At the r²SCAN level, nickel on the gallium sublattice at the As-core 90° Shockley partial dislocation in cubic GaAs (F-43m, no. 216) (Burgers vector 1/6⟨112⟩, line along ⟨110⟩, glide plane (111), core structure: glide set, with the double-period reconstruction, one defect per 16.0 Å of line) shows a distance from Ni to its nearest atom (at the core, charge -2) of 2.28 Å, a Löwdin charge of Ni (at the core, charge -2) of 0.62 e, a Hirshfeld moment of Ni (at the core, charge -2) of 0.66 μB, a distance of its best site from the core's centre (charge -2) of 1.2 Å and an excess Voronoi volume of its best site in the clean core (charge -2) of 3.0 %.